NaLa(CO3)2 (space group Pmc2_1)
functional: PBE0
calculated bandgap: 7.37 eV

NbNS (space group R-3m)
functional: r2SCAN+rVV10
average volume per atom: 15.4 A^3/atom

ArNi2O4 (space group R-3m)
functional: r2SCAN+rVV10
average volume per atom: 14.4 A^3/atom

KLi2AuO2 (space group Pnnm)
functional: r²SCAN
average volume per atom: 13.9 A^3/atom

YAuH2 (space group Cmcm)
functional: r²SCAN
calculated density: 8.98 g/cm³
decomposition energy (negative if stable): 148 meV per atom
E_coh: 3.63 eV atom⁻¹
density of states at the Fermi energy: 0.23 per eV per atom

CrNb2O6 (space group Cmmm)
functional: r2SCAN+U
ΔEf: -2.65 eV atom⁻¹

NbAuAl (space group P-6m2)
functional: r²SCAN
B0: 169 GPa

Mg2NbN3 (space group C2/c)
functional: HSE06
calculated bandgap: 1.25 eV

Ba(BF4)2 (space group C2/m)
functional: GGA-PBE
ΔEf: -3.24 eV atom⁻¹

Nb3PS3 (space group P6_3/m)
functional: r²SCAN
average volume per atom: 19.6 A^3/atom

GdMoGe (space group P4/nmm)
functional: r²SCAN
average volume per atom: 20.3 A^3/atom

Cs2SiP2 (space group Ibam)
functional: an optimally tuned hybrid (PBE-based)
tuned short-range exact-exchange mixing parameter: 24.1 %
WF spread Ω for the orbital used to tune the hybrid: 3.66 Å²